r2SCAN+rVV10 gives rhombohedral PtTi3S8 [R-3m, No. 166] an E_exf of 19.0 meV Å⁻², an exfoliation energy E_exf of 63 meV/atom, an E_exf (lower-energy stacking) of 21.1 meV Å⁻² and a depth of the monolayer valence band maximum below the vacuum level of 6.15 eV.
r²SCAN predicts that the (100) α-strontium cyanamide surface (top layer N, then C) has a shift of the outer N atoms toward the vacuum, relative to the slab midplane of -0.18 Å.
r2SCAN+rVV10 with HSE06 band edges gives Sb vacancy in Sb2TeSe2 [R3m] (site 3a at 0 0 0.21, in the growth that favours it most) a formation energy at the VBM for charge state +1 of 1.40 eV, a formation energy at the VBM for charge state 0 of 0.82 eV, a formation energy at the VBM for charge state -1 of 0.82 eV, a formation energy at the VBM for charge state -2 of 0.82 eV and a formation energy at the VBM for charge state -3 of 0.84 eV.
r2SCAN+rVV10 gives the (101) monoclinic Sr3Al2As4 surface [C2/c, No. 15] (top layer Al, then As, from the bulk band edges) an electron affinity (EA) of 2.34 eV.
r2SCAN with HSE06 band edges predicts that N substituting for O (NO) in monoclinic lithium hafnate (Li2HfO3) [C2/c, No. 15] (Wyckoff 4c, x = 0.25, y = 0.25, z = 0) (remark: further charges may be stable) has an unpaired electron count at charge +3 of 2, an unpaired electron count at charge +1 of 2, an unpaired electron count at charge 0 of 1 and an unpaired electron count at charge -1 of 0.00.
r2SCAN with HSE06 band edges predicts that La substituting for Sr (LaSr) in monoclinic Sr2NbN3 [C2/c, No. 15] (site (0.23, 0.12, 0.42), multiplicity 8, Wyckoff letter f) has an unpaired electron count at charge +1 of 0.00, an unpaired electron count at charge 0 of 1 and an unpaired electron count at charge -1 of 0.00.
r2SCAN with HSE06 band edges predicts that B substituting for Si (BSi) in cubic Ru2HfSi [Fm-3m, No. 225] (optimal growth conditions for forming the defect) has an E_form (E_F at midgap) of 2.10 eV.
r²SCAN gives the Sn-Sn pair (SnZn–SnZn) in wurtzite zinc oxide [P63mc, No. 186] a metastable transition level ε(3+/2+) measured from the VBM of 0.60 eV.
HSE06 predicts that the Cu self-interstitial (Cu_i) in orthorhombic CuBSe2 [Pna21, No. 33] has a transition level ε(1+/0) measured from the VBM of 1.82 eV and a transition level ε(1+/0) measured down from the CBM of 0.79 eV.
r²SCAN predicts that the vacancy-W pair (VMo–WMo) in molybdenite (molybdenum disulphide) [P63/mmc, No. 194] (remark: W_Mo–v_Mo(-3) may not be converged; v_Mo(-3) may not be converged) has a pairing energy for W_Mo× + V_Mo′′′ ⇌ (W_Mo-V_Mo)′′′ (positive = bound) of 0.08 eV.
r²SCAN gives the (111) cubic LuNi2O4 surface [Fd-3m, No. 227] (top layer half a plane of Ni, then O) a surface energy averaged over both terminations of 1.45 J/m² and a mean tensile surface stress averaged over in-plane directions of 0.4 N/m.
r2SCAN+rVV10 gives the (100) anti-Th3P4-type Pr4Bi3 surface (top layer half a plane of Bi, then 2 Pr) a surface energy σ of 1.00 J/m².
r2SCAN with HSE06 band edges gives B substituting for Y (BY) in cubic yttria [Ia-3, No. 206] (at (0, 0, 0), Wyckoff 8a) (remark: further charges may be stable) a transition level ε(1+/0) measured from the VBM of 1.38 eV and a transition level ε(1+/0) measured down from the CBM of 4.28 eV.
r2SCAN+rVV10 gives the (100) triclinic C21H13CdNO4 surface [P-1, No. 2] (top layer H (out of C2H), then 2 C (out of C2H) and C2OH) a surface energy σ of 0.85 J/m².
r²SCAN predicts that the (001) orthorhombic ScGa2 surface [Imma, No. 74] (top layer 2 Ga, then Sc) has a direction-averaged surface stress (tensile positive) of 1.0 N/m.
r2SCAN+rVV10 gives the (011) surface of Cs3HgBr5 [Pnma] (ending in Br over Br and Cs) a surface energy σ of 0.24 J/m².